DFT results

At the r²SCAN level, a Ga atom (neighbours O at 1.86, 1.89, 1.89 and 1.92 Å; H at 1.80 Å; nearest metal Zn at 2.97 Å; 1.8 Å from the defect) at interstitial H (charge -1; as H on metal; nearest metals Ga at 1.8 Å, Zn at 1.8 Å, Zn at 2.0 Å, Ga at 2.7 Å and In at 3.5 Å) in a-InGaZnO4 obtained at a quenching rate of 270 K ps⁻¹ (remark: not checked against measurements; a learned potential made the glass; usually not the lowest form at this charge; without the cell's charged background, about 0.2 eV higher per unit of positive charge; with the core hole its sign may differ) shows a Ga 1s binding energy shift in the initial-state approximation, relative to the Ga mean in the pristine film of -0.17 eV and a Ga 1s BE shift (initial state only, same atom, defective minus pristine) of -0.26 eV.